Computed values

According to DFT-PBE, CoBe$_{4}$B (space group F-43m) has a density ρ of 3.93 g cm⁻³, a decomposition energy (negative if stable) of 234 meV atom⁻¹, an atomization energy per atom of 4.31 eV atom⁻¹ and an electronic DOS g(E$_{F}$) of 0.10 per eV per atom.
At the DFT-PBE level, HfTa$_{2}$B$_{6}$ (space group C2/m) shows a density ρ of 11.83 g cm⁻³, a decomposition energy (negative if stable) of 1 meV atom⁻¹, an atomization energy per atom of 7.46 eV atom⁻¹ and an electronic DOS g(E$_{F}$) of 0.25 per eV per atom.
According to r²SCAN+U, NiCoMnF$_{6}$ (space group Cmmm) has a density ρ of 4.40 g cm⁻³ and a decomposition energy (negative if stable) of 3 meV atom⁻¹.
At the r²SCAN+rVV10 level, Ba$_{2}$TeCl$_{3}$ (space group I4/mmm) shows a density ρ of 4.09 g cm⁻³, a decomposition energy (negative if stable) of 73 meV atom⁻¹, an atomization energy per atom of 4.37 eV atom⁻¹ and an electronic DOS g(E$_{F}$) of 0.10 per eV per atom.
At the r²SCAN+rVV10 level, CsBeCl$_{3}$ (space group Pnma) shows a density ρ of 3.04 g cm⁻³, a decomposition energy (negative if stable) of 11 meV atom⁻¹ and an atomization energy per atom of 3.76 eV atom⁻¹.
According to DFT (r2SCAN), Hf6Ta4Co7 (space group I4/mmm) has a density ρ of 13.35 g cm⁻³, a decomposition energy (negative if stable) of 17 meV atom⁻¹, an atomization energy per atom of 6.37 eV atom⁻¹ and an electronic DOS g(E$_{F}$) of 0.45 per eV per atom.
According to r²SCAN+U, Ga$_{3}$MoO$_{6}$ (space group R-3) has a density ρ of 6.52 g cm⁻³ and a decomposition energy (negative if stable) of 19 meV atom⁻¹.
At the DFT (r2SCAN) level, KTl (space group R3m) shows a density ρ of 4.52 g cm⁻³, a decomposition energy (negative if stable) of 42 meV atom⁻¹, an atomization energy per atom of 1.61 eV atom⁻¹ and an electronic DOS g(E$_{F}$) of 0.49 per eV per atom.
At the r²SCAN+rVV10 level, Ca$_{2}$Yb$_{2}$Sb$_{2}$O (space group I4/mmm) shows a density ρ of 6.54 g cm⁻³, a decomposition energy (negative if stable) of -13 meV atom⁻¹, an atomization energy per atom of 4.35 eV atom⁻¹ and an electronic DOS g(E$_{F}$) of 0.10 per eV per atom.
At the DFT (r2SCAN) level, CaMnGe (space group Amm2) shows a density ρ of 4.24 g cm⁻³, a decomposition energy (negative if stable) of 98 meV atom⁻¹, an atomization energy per atom of 3.59 eV atom⁻¹ and an electronic DOS g(E$_{F}$) of 0.43 per eV per atom.
According to DFT (r2SCAN), HgAu$_{2}$S$_{2}$ (space group P2$_{1}$) has a density ρ of 9.25 g cm⁻³, a decomposition energy (negative if stable) of 29 meV atom⁻¹ and an atomization energy per atom of 2.80 eV atom⁻¹.
At the HSEsol level, NaHgSb (space group P6$_{3}$/mmc) shows a density ρ of 6.72 g cm⁻³ and a decomposition energy (negative if stable) of 52 meV atom⁻¹.
According to DFT (r2SCAN), NaZn$_{4}$Sb$_{3}$ (space group P-6m2) has a density ρ of 5.37 g cm⁻³, a decomposition energy (negative if stable) of 18 meV atom⁻¹, an atomization energy per atom of 2.00 eV atom⁻¹ and an electronic DOS g(E$_{F}$) of 0.04 per eV per atom.
At the r²SCAN+U level, NiRuAsO$_{6}$ (space group P312) shows a density ρ of 5.96 g cm⁻³.
According to DFT (r2SCAN), Ni$_{2}$SiP$_{3}$ (space group P2$_{1}$) has a density ρ of 4.82 g cm⁻³, a decomposition energy (negative if stable) of 136 meV atom⁻¹, an atomization energy per atom of 4.31 eV atom⁻¹ and an electronic DOS g(E$_{F}$) of 0.24 per eV per atom.
According to DFT (r2SCAN), CoP (space group Pnma) has a density ρ of 6.60 g cm⁻³, an atomization energy per atom of 4.56 eV atom⁻¹ and an electronic DOS g(E$_{F}$) of 0.308 per eV per atom. Measurements on CoP (Pnma) find a density of 6.24 g/cm³ (MnP type).
According to DFT (r2SCAN), C15 TaV2 (space group Fd-3m) has a density ρ of 10.50 g cm⁻³, a decomposition energy (negative if stable) of 15 meV atom⁻¹, an atomization energy per atom of 5.89 eV atom⁻¹ and an electronic DOS g(E$_{F}$) of 1.72 per eV per atom.
At the DFT (r2SCAN) level, Li$_{3}$Ru$_{6}$Zn$_{2}$P$_{6}$ (space group I4mm) shows a density ρ of 6.29 g cm⁻³, a decomposition energy (negative if stable) of 30 meV atom⁻¹, an atomization energy per atom of 4.51 eV atom⁻¹ and an electronic DOS g(E$_{F}$) of 0.40 per eV per atom.
At the DFT (r2SCAN) level, Li$_{8}$Fe$_{3}$N$_{6}$ (space group Ibam) shows a density ρ of 3.17 g cm⁻³, an atomization energy per atom of 3.75 eV atom⁻¹ and an electronic DOS g(E$_{F}$) of 0.062 per eV per atom.
At the DFT-PBEsol level, Ba2SrWO6 (space group P21/c) shows a density ρ of 6.86 g cm⁻³.
According to r²SCAN+rVV10, rubidium nickel tribromide (space group P6$_{3}$/mmc) has a density ρ of 4.67 g cm⁻³, a decomposition energy (negative if stable) of 22 meV atom⁻¹ and an atomization energy per atom of 3.25 eV atom⁻¹.
According to r²SCAN+rVV10, CsSrBi (space group P4/nmm) has a density ρ of 4.84 g cm⁻³, a decomposition energy (negative if stable) of -58 meV atom⁻¹ and an atomization energy per atom of 2.66 eV atom⁻¹.
At the r²SCAN+rVV10 level, KHf3Te6 (space group P-31m) shows a density ρ of 6.20 g cm⁻³, a decomposition energy (negative if stable) of -8 meV atom⁻¹, an atomization energy per atom of 4.64 eV atom⁻¹ and an electronic DOS g(E$_{F}$) of 0.35 per eV per atom.
At the r²SCAN+rVV10 level, MnNbS$_{3}$ (space group R32) shows a density ρ of 4.32 g cm⁻³, a decomposition energy (negative if stable) of 131 meV atom⁻¹ and an atomization energy per atom of 4.96 eV atom⁻¹.
At the DFT (r2SCAN) level, Mn6Ir2N (space group I4/mmm) shows a density ρ of 10.47 g cm⁻³, a decomposition energy (negative if stable) of 49 meV atom⁻¹, an atomization energy per atom of 4.66 eV atom⁻¹ and an electronic DOS g(E$_{F}$) of 0.57 per eV per atom.
According to r²SCAN+rVV10, MgH$_{6}$C$_{2}$O$_{6}$S$_{2}$ (space group P-3) has a density ρ of 1.74 g cm⁻³, a decomposition energy (negative if stable) of 148 meV atom⁻¹ and an atomization energy per atom of 4.29 eV atom⁻¹.
According to DFT (r2SCAN), cesium hexachlorotantalate (space group C2/c) has a density ρ of 3.63 g cm⁻³, a decomposition energy (negative if stable) of -84 meV atom⁻¹ and an atomization energy per atom of 3.88 eV atom⁻¹.
At the r²SCAN+rVV10 level, Mn2WO6 (space group P6322) shows a density ρ of 6.53 g cm⁻³, a decomposition energy (negative if stable) of 96 meV atom⁻¹ and an atomization energy per atom of 5.76 eV atom⁻¹.
At the r²SCAN+rVV10 level, Be(NH$_{2}$)Br (space group C222$_{1}$) shows a density ρ of 2.76 g cm⁻³, a decomposition energy (negative if stable) of -2 meV atom⁻¹ and an atomization energy per atom of 3.86 eV atom⁻¹.
At the r²SCAN+rVV10 level, CsCu$_{2}$IBr$_{2}$ (space group P2$_{1}$/m) shows a density ρ of 5.09 g cm⁻³, a decomposition energy (negative if stable) of -7 meV atom⁻¹ and an atomization energy per atom of 3.13 eV atom⁻¹.
According to DFT-PBE, Ba$_{2}$Mg$_{2}$Ti$_{3}$O$_{10}$ (space group P4/mmm) has a density ρ of 5.17 g cm⁻³, a decomposition energy (negative if stable) of 133 meV atom⁻¹, an atomization energy per atom of 6.05 eV atom⁻¹ and an electronic DOS g(E$_{F}$) of 0.21 per eV per atom.
At the DFT (r2SCAN) level, K$_{2}$CuOsO$_{6}$ (space group I4/mmm) shows a density ρ of 5.60 g cm⁻³, a decomposition energy (negative if stable) of 83 meV atom⁻¹ and an atomization energy per atom of 4.35 eV atom⁻¹.